Computed values

Formula  System  Theory  Remark  ¹⁷O QCC (C_Q) [MHz]
low-density amorphous structure of InGaZnO4 at 4.75 grams per cubic centimetre  O atom (bonded to 3 Ga; 2.81 Å from the defect) at an O vacancy (charge 0; the missing O was bonded to 1 Ga and 2 Zn; nearest metals Ga at 1.5 Å, Zn at 1.7 Å, Zn at 2.8 Å, In at 3.1 Å and Ga at 3.6 Å)  HSE06 on r2SCAN geometries  such values missed their lab check; a learned potential made the glass  5.48